Simulation summary

wurtzite GaN (space group P63mc), Ru on Ga's site, charge 0, spin 1/2, about Cs symmetry, nucleus: Ga with 4 N at 1.94 to 1.96 Å, 3.11 Å from the atom with the most spin, mean of 2 alike
functional: hybrid DFT (HSE06)
⁶⁹Ga quadrupole coupling constant: -4.36 MHz
EFG asymmetry parameter η: 0.28
integrated spin magnetization in the atom's Voronoi volume: 0.000 electrons
local s-channel spin population (PAW-sphere projection): -0.001 electrons
N_d↑ − N_d↓ in the atom's PAW sphere: 0.001 electrons